Simulation summary

1. Fr2GeCl4 [I4/mmm]: HSE lowest zone-centre optic mode frequency (negative when imaginary) -155.6 cm^-1
2. Mg2SeTe [I-42d], biaxially strained by +1.5% in the (100) plane, cell otherwise fixed: GGA-PBEsol total energy per atom referenced to zero strain 3.483 meV atom⁻¹, average in-plane stress (tensile positive) 1.255 GPa